{"formula": "bcc Ti", "xc": "GGA-PBE", "remark": "doubtful: the cell is unstable against strain in DFT", "elastic modulus C11 [GPa]": 92.93, "elastic modulus C12 [GPa]": 114.1, "elastic modulus C44 [GPa]": 41.35}